DFT results

According to HSE06, ordered Ba2.5Ca0.5Mg2(101) (P4/mmm) (8.4 Å film) (remark: doubtful) has a density of states within about 0.2 eV of the Fermi energy of 1.034 states/eV per atom.
According to vdW-DF2, In1 Rh2 Y3(110) (P4/mmm) (7.2 Å film) (remark: doubtful) has a density of states within about 0.2 eV of the Fermi energy of 0.866 states/eV per atom.
According to r²SCAN, Ir7 Rh2 (P-31m) has a density of states within about 0.2 eV of the Fermi energy of 0.984 states/eV per atom.
At the HSE06 level, the (010) surface of La2CoPtGe4 (Amm2) (6.4 Å film) shows a density of states within about 0.2 eV of the Fermi energy of 0.781 states/eV per atom.
According to HSE06, a slab model of the (110) surface of Al5 Ni2 Pt2 Rh1 (about 8 Å thick (on the ordered crystal's own axes), with Ir for the outermost Pt) has a density of states within about 0.2 eV of the Fermi energy of 0.310 states/eV per atom.
At the PBEsol level, C1 Hf1 In1 Nb1(11-20) (P-3m1) (4.8 Å film) shows a density of states within about 0.2 eV of the Fermi energy of 0.677 states/eV per atom.
At the r²SCAN level, a (11-20) film of LaAuCu2 (about 9 Å thick (on the ordered crystal's own axes)) shows a density of states within about 0.2 eV of the Fermi energy of 0.564 states/eV per atom.
According to HSE06, Cu4 Y3 Zn2(110) (C2/m) (11.6 Å film) has a density of states within about 0.2 eV of the Fermi energy of 0.588 states/eV per atom.
At the GAM level, Co1 Pt2(110) (I4/mmm) (7.6 Å film) shows a density of states within about 0.2 eV of the Fermi energy of 1.268 states/eV per atom, a spin polarization near the Fermi level of -65.45 % and a highest spin magnetic moment among all atomic sites of 2.215 μ_B.
According to optB88-vdW, the (110) surface of ScAuZnIn (F-43m) (7.0 Å film) (remark: doubtful) has a density of states within about 0.2 eV of the Fermi energy of 0.665 states/eV per atom.
At the rVV10 level, an atomically thin sheet of Co1 Mn1 Te2 (P-4m2) (3 layers) shows a density of states within about 0.2 eV of the Fermi energy of 0.790 states/eV per atom and a spin polarization near the Fermi level of -1.45 %.
At the HSE06 level, a slab model of the (110) surface of Ba2 In1 Zn1 (about 14 Å thick, with Y for the outermost Ba) (remark: doubtful) shows a density of states within about 0.2 eV of the Fermi energy of 0.469 states/eV per atom.
At the LDA level, In2 Se1(001) (Cmcm) (6.0 Å film) shows a density of states within about 0.2 eV of the Fermi energy of 0.340 states/eV per atom.
According to r²SCAN+SOC, Cu2 Y3 Zn4(001) (C2/m) (15.1 Å film) has a density of states within about 0.2 eV of the Fermi energy of 0.792 states/eV per atom.
According to HSE06, Au1 Co2 Hf2(100) (P4/mbm) (6.9 Å film) (remark: doubtful) has a density of states within about 0.2 eV of the Fermi energy of 0.805 states/eV per atom.
According to rev-vdW-DF2, HfNb2Se6 (C2/m) has a density of states within about 0.2 eV of the Fermi energy of 0.563 states/eV per atom.
According to HSE06, Al6 Co5 Ir1(010) (Cmmm) (18.2 Å film) has a density of states within about 0.2 eV of the Fermi energy of 0.216 states/eV per atom.
According to r²SCAN, Au9 Sn1(100) (C2/m) (14.0 Å film) (remark: doubtful) has a density of states within about 0.2 eV of the Fermi energy of 0.266 states/eV per atom.
At the HSE06 level, Al2 B1 Rh6(111) (Fm-3m) (18.0 Å film) shows a density of states within about 0.2 eV of the Fermi energy of 0.464 states/eV per atom.
According to PBEsol, ordered Ta0.5Nb0.5W2(11-20) (P-3m1) (6.8 Å film) has a density of states within about 0.2 eV of the Fermi energy of 0.910 states/eV per atom.
At the BEEF-vdW level, the (010) surface of Mg2Cu (Fddd) (6.7 Å film) shows a density of states within about 0.2 eV of the Fermi energy of 0.523 states/eV per atom.
According to HSE06, Al2 Ni1 Pd3 Zr2(11-20) (P3m1) (10.5 Å film) has a density of states within about 0.2 eV of the Fermi energy of 0.450 states/eV per atom.
According to optB88-vdW, the (101) surface of Nb3Pd2 (I4/mmm) (8.3 Å film) has a density of states within about 0.2 eV of the Fermi energy of 1.035 states/eV per atom.
At the PBEsol level, CaVGe3 (P63/mmc) shows a density of states within about 0.2 eV of the Fermi energy of 0.396 states/eV per atom, a Hill-averaged shear modulus G_H of 53.17 GPa, an isotropic Young's modulus in the Voigt–Reuss–Hill (VRH) scheme of 134.2 GPa, an elastic stiffness coefficient c11 of 167.6 GPa, an elastic stiffness coefficient c12 of 79.64 GPa and an elastic stiffness coefficient c13 of 49.87 GPa.